Calculated properties

α-quartz SiO2 [P3221], Ge–N complex (Ge_Si–N_O), charge +1, spin 1, about C1 symmetry, nucleus: O with 2 Si at 1.58 to 1.64 Å, 2.6 Å from the atom with the most spin by r2SCAN on HSE06 geometries (remark: in a test radical the isotropic part was over 25% off the all-electron value) -> ¹⁷O isotropic hyperfine coupling constant -8.06 MHz, ¹⁷O anisotropic HFCC A_aniso (A∥ = A_iso + 2A_aniso) -6.81 MHz